1. PbSiCl6 [C2], uniaxial ε_[100] = +2.4%, ε⊥ = 0: RPBE+D3 (remark: doubtful) mean electron mass 2.10 m_e